Computed values

## one In adatom on freestanding monolayer h-BN with a ring vacancy of six atoms whose 6 edge atoms each bear one H
rev-vdW-DF2 on r2SCAN+rVV10 geometries results
remark: not checked against measurements
barrier to pass through the sheet from where it lands: 1.42 eV

## aqueous cleavage of the Si-H bond of Si(NH2)3-H (a cluster model of hydrogen-rich nitride or polysilazane) by OH⁻, 1 M etchant, 3 more waters treated explicitly, associative channel
B3LYP-D4/C-PCM results
remark: this method missed its lab check
Gibbs energy rise at 25 °C (between the two points that set ωB97M-V's barrier): 69.9 kJ/mol

## 180° DW on (010) in o-Hf0.5Zr0.5O2 (Pca21), with the tetragonal pattern reversed and the polar layers in register, which is locally Pbca, cations ordered in planes that alternate along c, at +1% biaxial strain across the polar axis
LDA on r2SCAN+rVV10 geometries results
remark: not checked against measurements
wall energy: -18.1 mJ/m²
barrier for the whole wall to move one step (with oxygen crossing the cation plane): 225.8 mJ/m²

## charge-compensated Fe-doped HfO2, space group Pbcn (No. 60), 18.8% cation-site doping, 4.69% of O sites vacant, unstressed, disorder represented by a single Hf26Fe6O61 quasirandom cell
r2SCAN+rVV10 results
remark: not checked against measurements
shortest edge of the pseudocubic cell: 4.869 Å
middle edge of the pseudocubic cell: 5.178 Å
longest edge of the pseudocubic cell: 5.668 Å

## Re at the coincidence interface of Mo(110) with O-terminated α-quartz SiO2(0001), substituting on the most open Mo site, one solute atom per 1.19 nm², matched at 17:6 surface cells, rotated by 4.7°, SiO2 strained by -0.9% and -4.3%
DFT (r2SCAN) results
remark: not checked against measurements; an idealized interface, with no sites tried inside the SiO2; the partner has distorted
segregation energy from a substitutional site in bulk Mo (negative if bound): -0.02 eV

## hydroxylated rutile SnO2(110), with 4.7 terminal OH and 4.7 bridging OH per nm², after adsorbing 1.6 HF per nm², 1.29 nm² cell
rev-vdW-DF2//r2SCAN+rVV10 results
remark: sensitive to the slab's thickness
shift of the vacuum level from the unmodified surface (against the potential deep in the slab): -0.08 eV

## non-crystalline Ga-Zn oxide of metal composition Ga:Zn = 1:5, O atom (bonded to 1 Ga and 2 Zn; 3.84 Å from the defect) at an O vacancy (charge +2; the missing O was bonded to 4 Zn; nearest metals Zn at 2.3 Å, Zn at 2.7 Å, Zn at 2.8 Å, Zn at 3.4 Å and Zn at 3.7 Å)
DFT (r2SCAN) results
remark: not checked against measurements; a learned potential made the glass; without the cell's charged background, about 0.2 eV higher per unit of positive charge; with the core hole its sign may differ
initial-state O 1s binding-energy shift (relative to its element's mean in the defect-free film): -0.06 eV
initial-state O 1s binding-energy shift (relative to the same atom without the defect): 0.30 eV

## monoclinic ZrO2, point defect Te_O, 3-coordinate O site, mean O–Zr bond length 2.09 Å, spin-only moments 1 μB (charge +1) and 0 μB (charge 0)
hybrid DFT (HSE06) results
remark: it has rearranged away from the named sites; one charge is never the lowest (negative U); the host also self-traps holes; such energies were too low in their lab check
vertical emission energy if radiative (hole capture at charge 0): 1.70 eV
vertical photoionization energy (hole release from charge +1): 3.76 eV

## diffusion of the interstitial H along the Σ13 (510)[001] symmetric tilt grain boundary in rock-salt TiN
DFT (r2SCAN) results
remark: not checked against measurements; a path might leave an antisite behind
migration barrier (along [1-50]): 3.19 eV
migration barrier in the easiest direction minus the bulk's: 0.74 eV
migration barrier in the easiest direction minus the bulk's, plus the segregation energy: -2.35 eV

## a 3-atom Rh cluster on bare NiAl(110), lowest form found, unreacted with the surface
r2SCAN+rVV10 results
remark: this method missed its lab check
binding energy per atom against isolated adatoms (positive if bound): 0.31 eV
energy to detach one atom as an isolated adatom: 0.59 eV
energy per atom relative to the bulk metal: 0.87 eV
binding energy per atom against free atoms (positive if bound): 4.91 eV

## gas-phase reaction Zr(CH2Ph)(NMe2)3 → Zr(NMe2)3 + CH2Ph
r2SCAN-D4//PBE0-D3(BJ) results
remark: not checked against measurements
bond dissociation enthalpy at 298 K: 254.6 kJ/mol

## tetragonal PbTiO3 (space group P4mm), interstitial F
DD-RSH-CAM results
remark: a lower state may be missing; the guest may have taken a host atom's site; this method missed its lab check
transition level above valence band (+1/-1): 1.30 eV
transition level below conduction band (+1/-1): 2.58 eV

## 4H-SiC, (C_i + H_i) complex, charge-state-specific ground-state geometry
hybrid DFT (HSE06) results
remark: not checked against measurements
change in formation energy at a hydrostatic volume change of -1.5% (charge -1, Fermi level at the valence band top): 296 meV
change in formation energy at a hydrostatic volume change of +1.5% (charge -1, Fermi level at the valence band top): -289 meV
change in formation energy at -2% biaxial strain in the (001) plane (charge -1, Fermi level at the valence band top): 891 meV
change in formation energy at +2% biaxial strain in the (001) plane (charge -1, Fermi level at the valence band top): -995 meV
change in formation energy at -1% strain under uniaxial stress along [100] in the most favourable orientation (charge -1, Fermi level at the valence band top): 66 meV
change in formation energy at +1% strain under uniaxial stress along [100] in the most favourable orientation (charge -1, Fermi level at the valence band top): -254 meV

## amorphous TiO2 with 4.1 OH/nm², tetrakis(dimethylamido)hafnium adsorbed on a full inhibitor layer of bis(dimethylamino)dimethylsilane (bound by SiMe2(NMe2)2 + H* → SiC4H12N* + C2H7N; 2.0 per nm²), 1.46 nm² periodic slab, gas held at 10 Pa
transition-state theory on optB88-vdW//r2SCAN+rVV10 results
remark: not checked against measurements; one patch of a glass that a learned potential made; with estimated vibrations
log10 of the equilibrium fractional coverage by the intact molecule, ignoring reactions (250 °C): -4.9

## amorphous Al2O3 with 7.2 OH/nm², reaction C4H12NOSi* + H2 → C4H13NOSi + H* at a full inhibitor layer of bis(dimethylamino)dimethylsilane (bound by SiMe2(NMe2)2 + H* → SiC4H12N* + C2H7N; 1.8 per nm²), 1.11 nm² periodic slab, gas held at 10 Pa
transition-state theory on rev-vdW-DF2//r2SCAN+rVV10 results
remark: r2SCAN+rVV10 missed its lab check on layers' densities and losses; an unconfirmed saddle; one patch of a glass that a learned potential made; the slab has a lower form; with estimated vibrations
log10 of the net rate per site in s⁻¹, ignoring competing reactions (150 °C): -20.4
log10 of the net rate per site in s⁻¹, ignoring competing reactions (250 °C): -15.8
log10 of the net rate per site in s⁻¹, ignoring competing reactions (350 °C): -12.8
log10 of the net rate per site in s⁻¹, ignoring competing reactions (450 °C): -10.5

## 5-layer stack of WS2 in AbA BcB CbC BcB AbA stacking, sites labeled bottom to top, uppercase for anions and lowercase for cations
optB86b-vdW results
remark: not checked against measurements
mean electrostatic potential at layer 2's atoms minus layer 1's (from the bottom): -49.8 mV
mean electrostatic potential at layer 3's atoms minus layer 2's (from the bottom): -0.7 mV
mean electrostatic potential at layer 4's atoms minus layer 3's (from the bottom): 0.7 mV
mean electrostatic potential at layer 5's atoms minus layer 4's (from the bottom): 49.8 mV